Compound, Symmetry, System, Method, Remark, Isotropic part of the ¹³⁹La hyperfine tensor [MHz], Anisotropic ¹³⁹La hyperfine coupling constant b (A∥ = a + 2b) [MHz]
hexagonal lanthanum oxide, P-3m1, "Sc atom occupying a La lattice site (Sc_La), charge +1, spin 1/2, about Cs symmetry, nucleus: La with 7 O at 2.34 to 2.80 Å, 2.8 Å from the atom with the most spin, mean of 2 alike", HSE06, the isotropic part lacks core polarization, -12.2, -0.85